With r2SCAN0, we obtain for O2 Sn1 (#12) a net spin moment of 0.00 Bohr magnetons per atom. With r²SCAN, we obtain for C6 K1 Sb3 (#164) a net spin moment of 0.00 Bohr magnetons per atom. Calculations on Cd2 Nb1 O7 Sb1 (#91) with r²SCAN yield a net spin moment of 0.00 Bohr magnetons per atom. With r2SCAN+rVV10, we obtain for Al1 Be1 Cs1 Se1 Te2 (#20) a net spin moment of 0.00 Bohr magnetons per atom. With r2SCAN+rVV10, we obtain for CsLaS2 (P63/mmc) a net spin moment of 0.00 Bohr magnetons per atom. With r²SCAN, we obtain for Ba2 Bi6 O27 Sr1 Ta6 (#71) a net spin moment of 0.00 Bohr magnetons per atom. Calculations on Al1 Au1 (#19) with r²SCAN yield a net spin moment of 0.00 Bohr magnetons per atom. Calculations on Li2IrO3 (P-1) with r²SCAN yield a net spin moment of 0.00 Bohr magnetons per atom. With r²SCAN, we obtain for B1 W1 (#62) a net spin moment of 0.00 Bohr magnetons per atom. With r²SCAN, we obtain for Li1 Sc1 Te2 (#166) a net spin moment of 0.00 Bohr magnetons per atom. Calculations on C14 Nb<sub>2</sub>Ni<sub>3</sub>Si with GGA-PBEsol yield a net spin moment of 0.00 Bohr magnetons per atom. Calculations on O4 U1 Zn1 (#13) with r²SCAN yield a net spin moment of 0.00 Bohr magnetons per atom. Calculations on In2 N7 Sc7 (#139) with GGA-PBEsol yield a net spin moment of 0.00 Bohr magnetons per atom. Calculations on Al3 Hg1 Ir2 (#129) with r²SCAN (remark: the magnetic order is undecided) yield a net spin moment of 0.03 Bohr magnetons per atom. Calculations on Al2 Ge1 Mg1 O6 (#146) with r²SCAN yield a net spin moment of 0.00 Bohr magnetons per atom. With r²SCAN, we obtain for Cl5 K3 Sn1 (#14) a net spin moment of 0.00 Bohr magnetons per atom. Calculations on Hf1 Nb1 O4 (#14) with r²SCAN (remark: the magnetic order is undecided) yield a net spin moment of 0.17 Bohr magnetons per atom. Calculations on F8 Li1 Mg2 Rh1 (#113) with r²SCAN yield a net spin moment of 0.00 Bohr magnetons per atom. Calculations on Hf1 O4 Pd1 (#13) with r²SCAN yield a net spin moment of 0.00 Bohr magnetons per atom. With r²SCAN, we obtain for Pd1 Re3 Ti4 (#123) a net spin moment of 0.00 Bohr magnetons per atom. Calculations on In1 Se7 Ta24 (#99) with r2SCAN+rVV10 yield a net spin moment of 0.00 Bohr magnetons per atom. Calculations on CoRuP2 (Pmn21) with r²SCAN yield a net spin moment of 0.00 Bohr magnetons per atom. Calculations on H1 N2 O2 P1 Ra2 (#36) with r2SCAN+rVV10 yield a net spin moment of 0.00 Bohr magnetons per atom. With r²SCAN, we obtain for Zr3Fe5Al (P63/mcm) a net spin moment of 0.83 Bohr magnetons per atom. With GGA-PBEsol, we obtain for Ni5AlTe2 (I4/mmm) a net spin moment of 0.00 Bohr magnetons per atom. Calculations on Ba1 K1 O6 Po1 Sc1 (#129) with r²SCAN yield a net spin moment of 0.00 Bohr magnetons per atom. Calculations on Na2 O5 Ti2 (#12) with HSE yield a net spin moment of 0.00 Bohr magnetons per atom. Calculations on K1 O4 Y1 Zr1 (#113) with GGA-PBEsol yield a net spin moment of 0.00 Bohr magnetons per atom. With r²SCAN, we obtain for Fe2 H1 Hg2 Rh4 Sc1 (#139) a net spin moment of 0.00 Bohr magnetons per atom. With r2SCAN+rVV10, we obtain for In1 K1 Se1 (#63) a net spin moment of 0.00 Bohr magnetons per atom. With HSE, we obtain for Ag2 Al2 S1 Se3 (#5) a net spin moment of 0.00 Bohr magnetons per atom. With r²SCAN, we obtain for Na2ZrO3 (Fddd) a net spin moment of 0.00 Bohr magnetons per atom.